Calculated properties

perovskite BaZrO3 with 4 Sn for Zr in 8 formula units, one quasi-random cell, stress-free, space group P42/mmc by r2SCAN+rVV10 (remark: not checked against measurements) -> effective CN of Zr atoms 6, maximum atomic displacement of Zr relative to its ideal position 0.00 Å, average Sn–ligand bond length 2.069 Å, minimum Sn bond distance d$_{min}$ 2.058 Å, effective CN of Sn atoms 6, maximum atomic displacement of Sn relative to its ideal position 0.00 Å
Zr-doped rocksalt ZnO with Zr on 4.17% of cation sites and charge-compensating cation vacancies on 4.17%, fully relaxed Zn$_{44}$Zr$_{2}$O$_{48}$ supercell, one special quasi-random structure by r2SCAN+rVV10 -> average effective coordination number of Zr 5.6, mean bond distance of Zr to its bonded neighbours 2.094 Å, average effective coordination number of Zn 5.9, mean bond distance of Zn to its bonded neighbours 2.125 Å, average effective coordination number of O 5.7, mean bond distance of O to its bonded neighbours 2.124 Å
(001) TiO$_{2}$/ZrO$_{2}$ SL (anatase), 5 cation planes alternating with 1, C2 cell under zero external stress by r2SCAN+rVV10 (remark: not checked against measurements) -> effective CN of Zr atoms 5.6, maximum atomic displacement of Zr relative to its ideal position 0.00 Å, maximum atomic displacement of O relative to its ideal position 0.26 Å